Crystal & Symmetry & Method & Remark & Result \\
\hline
Al3In5 & Amm2 & HISS & doubtful: the cell and its end members may not have kept one structure & energy of mixing from Al and In in the P63/mmc structure 158.3 meV/atom \\
CuPt-ordered Ga$_{2}$PAs & R3m & r2SCAN & without LO-TO splitting & top optical phonon 356 cm⁻¹ \\
trigonal BaAl$_{2}$Ge$_{2}$O$_{8}$ & P-3 & PBEsol & doubtful: two programs disagree under PBEsol & mean lattice thermal conductivity at 300 K 2.433 W/(m K); lattice thermal conductivity across the c axis at 300 K 2.733 W/(m K); lattice thermal conductivity along the c axis at 300 K 1.832 W/(m K); mean lattice thermal conductivity at 300 K with a single isotope of each element 2.439 W/(m K) \\
tetragonal Ta$_{2}$PdAu$_{3}$ & P4mm & MACE-MPA-0 (machine-learned potential) & without LO-TO splitting & top optical phonon 171 cm⁻¹ \\